Simulation summary

InGaS$_2$Se [Cm]
functional: r²SCAN
lowest optical phonon frequency at Γ (imaginary shown as negative): 38.00 1/cm

Mn5W [C2/m]
functional: PBEsol
lowest optical phonon frequency at Γ (imaginary shown as negative): 135.5 1/cm

chalcopyrite-type ZnSnSb$_2$, (001) in-plane biaxial strain of +3.6%
functional: PBEsol
lowest optical phonon frequency at Γ (imaginary shown as negative): 45.01 1/cm

CdZrGeO$_5$ [C2/c]
functional: HISS
lowest optical phonon frequency at Γ (imaginary shown as negative): -44.39 1/cm

CaIn$_2$S$_4$ [Cccm]
functional: PBEsol
lowest optical phonon frequency at Γ (imaginary shown as negative): 49.13 1/cm
one-third of the trace of the high-frequency dielectric tensor: 6.620
mean κ$_{lat}$ (T = 300 K): 1.717 W/m·K
mean κ$_{lat}$ of the monoisotopic crystal at T = 300 K: 1.722 W/m·K
direction-averaged n(0): 2.573

In$_4$Al$_2$PBi$_5$ [P3m1]
functional: r²SCAN
lowest optical phonon frequency at Γ (imaginary shown as negative): 18.29 1/cm

Ag$_2$CdSiTe$_4$ [I-42m], using the Ag$_2$ZnSiTe$_4$ cell parameters
functional: SevenNet-l3i5 (machine-learned potential)
lowest optical phonon frequency at Γ (imaginary shown as negative): 17.99 1/cm

HfRu$_2$B$_2$ [I4/mmm], external pressure of 12 GPa
functional: PET-MAD-S 1.6 (machine-learned potential)
lowest optical phonon frequency at Γ (imaginary shown as negative): 119.5 1/cm

RbNaMg2P2 [P4mm]
functional: PET-MAD-S 1.6+D3(BJ) (machine-learned potential)
lowest optical phonon frequency at Γ (imaginary shown as negative): 92.03 1/cm

Mn [R-3m], external pressure of 15 GPa
functional: PBEsol
lowest optical phonon frequency at Γ (imaginary shown as negative): 141.7 1/cm

CaHfPt$_2$Al [I-4m2]
functional: PBEsol
lowest optical phonon frequency at Γ (imaginary shown as negative): 92.77 1/cm
phonon-limited in-plane resistivity ρ$_{ab}$ at 300 K: 37.87 uOhm cm
c-axis electron-phonon resistivity at 300 K: 47.12 uOhm cm
dimensionless electron–phonon coupling λ$_{el}$-ph: 0.479
mean free path l$_e$ of conduction electrons at 300 K: 3.849 nm

TiNbSiGe [Pmm2]
functional: PBEsol
lowest optical phonon frequency at Γ (imaginary shown as negative): 32.04 1/cm

HfCu$_4$ZnAl$_2$ [P4/mmm]
functional: HSE06
lowest optical phonon frequency at Γ (imaginary shown as negative): 72.71 1/cm

Ca$_2$AgIn [P4/mmm]
functional: PBEsol
lowest optical phonon frequency at Γ (imaginary shown as negative): 19.17 1/cm

orthorhombic PdSi
functional: HSE06
lowest optical phonon frequency at Γ (imaginary shown as negative): 91.99 1/cm

VRh3 [Pm-3m], -0.75% uniaxial strain along [111]
functional: PBEsol
lowest optical phonon frequency at Γ (imaginary shown as negative): 132.3 1/cm